* MgSnO2 [P4mm, No. 99]: PBE+D3 calculated bandgap energy 1.43 eV
* Ca2TiSnO6 [P4/mmm, No. 123]: B3LYP calculated bandgap energy 3.72 eV